formula  case  method  total magnesium spin population [electrons]  total oxygen spin population [electrons]  total scandium spin population [electrons]
rock-salt magnesium oxide  defect pair of Sc substituting for Mg and Sc substituting for Mg (Sc_Mg–Sc_Mg), charge 0, S = 1, approximately D2h symmetry  DD-PBE0 on HSE06 geometries  0.13  0.37  1.50